Computed values

We ran LDA on a 4-layer stack of BN in Ab Bc Ab Bc stacking (stacking listed bottom to top, anions in uppercase, under an out-of-plane electric field D/ε0, positive pointing up, fixed atomic positions, step = top minus bottom vacuum potential, excluding the drop of the applied field itself) (remark: not checked against measurements) and found that its electrostatic potential jump at a displacement field of 2 V/nm is 1819.1 mV.
When 2L WSSe (SWSe–SeWS, AbA BcB stacking) (stacking listed bottom to top, anions in uppercase, under an out-of-plane electric field D/ε0, positive pointing up, fixed atomic positions, step = top minus bottom vacuum potential, excluding the drop of the applied field itself) is calculated with r²SCAN+rVV10 (remark: not checked against measurements), the electrostatic potential jump at a displacement field of 2 V/nm is 2087.0 mV.
We ran LDA on two-layer GaS in parallel orientation (lower layer AbbA, upper layer BccB) (stacking listed bottom to top, anions in uppercase, under an out-of-plane electric field D/ε0, positive pointing up, fixed atomic positions, step = top minus bottom vacuum potential, excluding the drop of the applied field itself) (remark: not checked against measurements) and found that its electrostatic potential jump at a displacement field of 2 V/nm is 2500.1 mV.
We ran LDA on a parallel bilayer of H-MoTe2 in AbA BcB stacking (sites lettered from the bottom, anions in capitals, in an applied vertical field D/ε0, positive upward, atoms held fixed, steps are vacuum above minus below, without the applied field's own drop) (remark: not checked against measurements) and found that its electrostatic potential jump at a displacement field of 2 V/nm is 2459.6 mV.
We ran rev-vdW-DF2 on a 60°-aligned WSe2 (bottom)/MoSe2 (top) heterobilayer with stacking order AbA-BaB (sites lettered from the bottom, anions in capitals, strained to a common lattice, in an applied vertical field D/ε0, positive upward, atoms held fixed, steps are vacuum above minus below, without the applied field's own drop) (remark: not checked against measurements) and found that its electrostatic potential jump at a displacement field of 2 V/nm is 2230.6 mV.
When AbA-BcB-CaC-AbA stacked 4-layer MoSe2 (stacking listed bottom to top, anions in uppercase, under an out-of-plane electric field D/ε0, positive pointing up, fixed atomic positions, step = top minus bottom vacuum potential, excluding the drop of the applied field itself) is calculated with rev-vdW-DF2 (remark: not checked against measurements), the electrostatic potential jump at a displacement field of 2 V/nm is 4399.4 mV.